DFT results

LiLuS2 (#166), O_i^× defect, 28-atom cell, from the pure elements by r²SCAN+D3(BJ) => defect formation enthalpy ΔHf -0.76 eV
Hf2PdSi2 (100) surface (#12), 4.5 Å film by PET-OMat-S (machine-learned potential) => surface energy 1.91 J/m2
β-Cr2N (P-31m), (10-10) surface, 8.2 Å film by DFT-r2SCAN => E_vac − EF 4.32 eV [experiment: Cr2N (P-31m): work function 3.45 eV (film, ion-plasma coating, glow-discharge cleaned, contact potential difference)]
Rb2CaMgSb2 (#115), Va_Sb^× defect, 24-atom cell, from the pure elements by r²SCAN+D3(BJ)-ATM => defect formation enthalpy ΔHf 3.70 eV
Ba4SrIn6 (#187), Ga_In defect (10-fold site), 1 in 18 by DFT-r2SCAN => N(E) within ~0.4 eV of EF 0.645 states/eV per atom
Ca6SSe3Te2 (C2/m) by DFT-r2SCAN => cell volume per atom 27.9 Å3/atom
CsAuF4 (C2/m), Pt substituting for Au (site 2 of 2), 1 in 4 by WC => total spin moment ms of the cell 1 μ_B, highest spin magnetic moment among all atomic sites 0.621 μ_B
La4Cu3S4O4 (#42), Va_O^× defect (site 2 of 2), 30-atom cell, from the pure elements by MACE-MPA-0 (machine-learned potential) => defect formation enthalpy ΔHf 3.37 eV